Simulation summary

bare Ir(111), surface Ir atom (bonded to 9 Ir, and to Cl of the adsorbate; level with the adsorbate-free surface's top heavy atom; one of 3 alike) beside the adsorbed product of the step AlCl3 → AlCl2* + Cl*, coverage 0.98 per nm² by r2SCAN on r2SCAN+rVV10 geometries (remark: the product may have lower forms) => net Bader charge of the iridium atom in the ground state 0.05 e, Bader charge on core-ionised Ir, counting the hole's positive charge -0.10 e, range (max − min) of Ir 4f7/2 shifts over like atoms in the initial-state approximation 0.05 eV